Task: estimate the r²SCAN result for LiPaAsN (P4/nmm, No. 129).
Answer: electron effective mass m* 0.95 m_e

Q: What does r2SCAN+U give for K<sub>2</sub>MgV<sub>3</sub>F<sub>12</sub> (C2/m, No. 12)?
A: The volume magnetization μ<sub>0M</sub> is 0.29 T and the spin polarization of the density of states at the Fermi level is 100 %.